First-principles data

With DFT-PBEsol, we obtain for HgP₄(010) surface (space group P2₁/c, #14) (slab thickness = 15.6 Å) an electron affinity of 4.52 eV. Calculations on a neutral vacant tantalum site (VTa) in TaNb₂TiC₄ (space group P2/m, #10) (32-atom supercell) with DFT (r2SCAN) yield a density of states within about 0.4 eV of the Fermi level of 0.263 states/eV per atom.